First-principles data

Q: What does Meep, on r2SCAN give for Pd5GeSb (P4/mmm)?
A: The wire-grid extinction ratio at 365 nm is 22.2 dB and the wire-grid transmittance at 365 nm is 65 %.

Task: estimate the r²SCAN result for Ti2Ba2O5 (P4/mmm).
Answer: bulk modulus 132 GPa

Q: What does HSE06 give for chromium tantalate (I41md) (remark: with a line 73% as strong at 191 cm⁻¹)?
A: The frequency of the strongest Raman line in HSE06 is 659 cm⁻¹.

Task: estimate the r²SCAN result for Al8Ni4Mg (I4/mmm).
Answer: bulk modulus 131 GPa